Q: What does r²SCANh give for Zn15MgSi8O32 in C2?
A: The computed E_g is 4.48 eV.

Q: What does r²SCAN give for CdCuAgSiS4(110) surface in I-4?
A: The surface energy σ is 0.57 J m⁻².

Q: What does r²SCAN give for Bi2Ca3Ge3O12 in Ia-3d?
A: The bulk elastic modulus is 110 GPa.

Q: What does r²SCAN give for ZnHf3C2 in P63/mmc?
A: The bulk elastic modulus is 154 GPa.

Q: What does the study of a defect in HSE06 (with r²SCAN+rVV10's lattice and size correction) give for V_{Mo} in 2H-molybdenum disulfide?
A: The defect acceptor charge transition level (CTL) relative to E_V from the HSE06 hybrid functional is 0.24 eV and the deepest defect transition level measured from the nearer of the VBM and CBM (HSE06) is 0.28 eV.

Task: estimate the r²SCAN result for Cu2P7(20-1) surface in C2/m.
Answer: surface energy σ 0.63 J m⁻²

Q: What does r²SCAN give for Ta18RhLi17O36 in P-3m1 (remark: the magnetic order is undecided)?
A: The maximum magnetic moment on an individual atom is 1.48 Bohr magnetons, the μ_0M is 0.03 T and the FM stabilisation energy against the most favourable competing order is -1 meV per magnetic atom.

Task: estimate the r²SCAN result for Sr4ZnSi3 in Amm2.
Answer: rigidity modulus 30 GPa and elastic modulus (E) 72 GPa

Q: What does r²SCAN+rVV10 give for MoTe(10-10) surface in P63/m?
A: The surface energy σ is 0.17 J m⁻².

Task: estimate the RPA, on RPBE's structures result for the (001) surface of TiNiRh2 in P4/mmm (sites: 1).
Answer: ΔE_H* (RPA) -0.56 eV

Q: What does DD-r²SCANH with spin-orbit coupling give for CuAuAl2O4 in P-6m2?
A: The computed E_g is 2.38 eV.

Q: What does the study of a defect in DD-RSH-CAM (with r²SCAN's lattice and size correction) give for interstitial Br in Zn4Se3S in P-43m?
A: The donor ionisation energy E_C − E_D calculated with DD-RSH-CAM is 1.07 eV, the DD-RSH-CAM acceptor ionisation energy of the defect, measured from the valence band edge is 2.14 eV and the deepest defect level from the nearest band edge (DD-RSH-CAM) is 1.07 eV.